Computed values

La2TiN2S2 [P-6m2]
functional: r²SCAN
formation energy: -1.47 eV per atom

HgAsSe2 [R-3m]
functional: GGA-PBE
formation energy: -0.03 eV per atom

In2Ga2SSe3 [P3m1]
functional: LDA
formation energy: -0.53 eV per atom

NdCrSe3 [Pnma]
functional: GGA-PBE
formation energy: -1.50 eV per atom

HfZr4S5Se5 [P3m1]
functional: r²SCAN
remark: doubtful: it includes the strain energy of another functional's geometry
formation energy: -1.67 eV per atom

Ba2TiTaO6 [P4/mmm]
functional: GGA-PBEsol
formation energy: -3.14 eV per atom

Sr2WReO6 [Fm-3m]
functional: GGA-PBE
remark: doubtful: it includes the strain energy of another functional's geometry
formation energy: -2.19 eV per atom

NbMoCo6 [P4/mmm]
functional: GGA-PBE
formation energy: -0.10 eV per atom

Pb2BiTaS6 [C2/m]
functional: PET-OMat-S (machine-learned potential)
formation energy: -0.53 eV per atom

In2GaAlP4 [Pm]
functional: GGA-PBEsol
formation energy: -0.33 eV per atom

WC-type molybdenum monocarbide
functional: r²SCAN
formation energy: -0.22 eV per atom
lab value: formation enthalpy -8.4 kJ/mol (simple hexagonal, 298 K)

BiScTa2Se8 [P2]
functional: PET-OMAD-S (machine-learned potential)
remark: doubtful: it includes the strain energy of another functional's geometry
formation energy: -0.81 eV per atom